Calculated properties

FeB2 (iron diboride) [Pmmn]; DFT-PBEsol; lattice constant a 2.752 angstrom; lattice parameter b 4.373 angstrom; c 3.733 angstrom; density 5.728 g/cm³; mean nearest-neighbour (NN) spacing 1.869 angstrom
Au1 Ca4 Cu3 Ga2 [Cm], biaxial ε_∥ = -1%, (001) plane; DFT-r2SCAN; lattice constant a 6.875 angstrom; lattice parameter b 8.879 angstrom; c 6.984 angstrom; density 5.488 g/cm³; mean nearest-neighbour (NN) spacing 2.721 angstrom; minimum first-shell distance around Au 2.642 angstrom